Calculated properties

## zinc blende GaP, (Mg_Ga–O_P) defect complex, charge -1, spin 1/2, about Cs symmetry, nucleus: P with 4 Ga at 2.35 to 2.37 Å, 2.36 Å from the atom with the most spin, mean of 2 alike
PBEsol on HSE06 geometries results
net spin on the atom (in its Voronoi cell): 0.061 electrons

## diamond cubic Si (Fd-3m), Se on Si's site next to Te on Si's site, charge +1, spin 1/2, about C3v symmetry, nucleus: Si with 3 Si at 2.33 to 2.35 Å and 1 Te at 2.57 Å, 4.83 Å from the atom with the most spin, mean of 3 alike
DD-PBE0 on HSE06 geometries results
remark: probably depends on the cell's size; sensitive to the k-mesh
net spin on the atom (in its Voronoi cell): 0.014 electrons

## ZB InP, (O_P–Si_In) defect complex, charge +1, spin 1/2, about Cs symmetry, nucleus: Si with 1 O at 1.62 Å and 3 P at 2.30 to 2.37 Å, part of the defect, 4.22 Å from the atom with the most spin
DD-PBE0 on HSE06 geometries results
remark: this charge is never the stable one
net spin on the atom (in its Voronoi cell): 0.013 electrons

## hafnon (HfO4Si), vanadium at the Hf position, charge -2, spin 3/2, about C2v symmetry, nucleus: Hf with 8 O at 2.06 to 2.31 Å, 3.44 Å from the atom with the most spin, mean of 2 alike
DFT-HSE06 results
net spin on the atom (in its Voronoi cell): 0.003 electrons
net d spin on the atom (in its PAW sphere): 0.003 electrons

## monoclinic HfO2, (Sc_Hf–Li_i) defect complex, charge +1, spin 1/2, about C1 symmetry, nucleus: Hf with 7 O at 2.04 to 2.21 Å, 2.21 Å from the atom with the most spin
DFT-HSE06 results
net spin on the atom (in its Voronoi cell): -0.011 electrons
net p spin on the atom (in its PAW sphere): -0.001 electrons
net d spin on the atom (in its PAW sphere): -0.012 electrons

## 3C-CSi, Ir_Si, 3C polytype, charge 0, spin 1/2, about Cs symmetry, nucleus: Si with 4 C at 1.88 to 1.91 Å, 3.1 Å from the atom with the most spin
DFT-HSE06 results
remark: probably depends on the cell's size
net spin on the atom (in its Voronoi cell): 0.009 electrons
net s spin on the atom (in its PAW sphere): 0.001 electrons
net p spin on the atom (in its PAW sphere): 0.002 electrons

## cubic O3Y2 (Ia-3, No. 206), (Zr_Y–V_O) defect complex, charge 0, spin 1/2, on the Y site with 6 O at a mean 2.28 Å, about C1 symmetry, nucleus: Y with 5 O at 2.23 to 2.32 Å, 4.3 Å from the atom with the most spin
r2SCAN on HSE06 geometries results
net spin on the atom (in its Voronoi cell): 0.096 electrons

## wurtzite GaN (P63mc), In on Ga's site next to a vacancy of N, charge +2, spin 1/2, about Cs symmetry, nucleus: Ga with 4 N at 1.94 to 1.95 Å, 3.29 Å from the atom with the most spin, mean of 2 alike
DFT-HSE06 results
net spin on the atom (in its Voronoi cell): 0.004 electrons
net s spin on the atom (in its PAW sphere): 0.001 electrons
net p spin on the atom (in its PAW sphere): 0.002 electrons
net d spin on the atom (in its PAW sphere): 0.001 electrons